{"formula": "Al4Ag", "sg": "No. 139", "case": "fixed CuAl4 cell", "xc": "PBE+rVV10L", "DOS within ~0.2 eV of E_F [states/eV per atom]": 0.314}
{"formula": "hcp Cd", "case": "under uniaxial strain of +1.6% in the [0001] direction", "xc": "DFT-PBEsol", "DOS within ~0.2 eV of E_F [states/eV per atom]": 0.215, "avg. Fermi velocity v_F [10⁵ m/s]": 14.54, "ħω_p (directional average) [eV]": 7.997, "basal-plane Drude plasma energy ħω_p [eV]": 7.861, "free-carrier plasma energy in the c direction [eV]": 8.262, "direction-averaged ρλ [10⁻¹⁶ Ω m²]": 12.04}